Computed values

| Compound | Space group | Case | Method | Result |
|---|---|---|---|---|
| BaNb₂O₆ | Pbam | inner-shell 3d5/2 electrons of Ba atoms | DFT-HSE06 | VBM-referenced binding energy (BE) 773.14 eV |
| Ca2PO3N | Pnma | Ca 2p3/2 core level | DFT-HSE06 | VBM-referenced binding energy (BE) 344.15 eV |
| CaV₂O₄ | P2₁/c | inner-shell 2p3/2 electrons of V atoms | r2SCAN+U | VBM-referenced binding energy (BE) 514.59 eV |
| tetragonal YOF | - | inner-shell 1s electrons of O atoms, reference: IrO2, in space group 136 | DFT-r2SCAN | VBM-referenced binding energy (BE) 527.55 eV; binding energy shift ΔE_B -2.45 eV; initial-state CLS -4.37 eV; relaxation contribution to the binding energy shift 1.92 eV |
| ZnV₂O₄ | I4₁/a | inner-shell 2p electrons of Zn atoms, reference: zinc, in space group 194 | DFT-r2SCAN | VBM-referenced binding energy (BE) 1021.50 eV; binding energy shift ΔE_B -0.30 eV; initial-state CLS -2.02 eV; relaxation contribution to the binding energy shift 1.72 eV |
| CuMnO₂ | C2/m | inner-shell 1s electrons of O atoms, reference: IrO2, in space group 136 | DFT-r2SCAN | VBM-referenced binding energy (BE) 529.82 eV; binding energy shift ΔE_B -0.18 eV; initial-state CLS -0.96 eV; relaxation contribution to the binding energy shift 0.78 eV |
| Sr3AlAs3 | Cmce | As 3d5/2 core level | DFT-HSE06 | VBM-referenced binding energy (BE) 38.97 eV |
| K2NiF4-type Ca2GeO4 | I4/mmm | Ge 3d core level, reference: germanium, in space group 227 | DFT-r2SCAN | VBM-referenced binding energy (BE) 28.87 eV; binding energy shift ΔE_B -0.49 eV; initial-state CLS -1.39 eV; relaxation contribution to the binding energy shift 0.90 eV |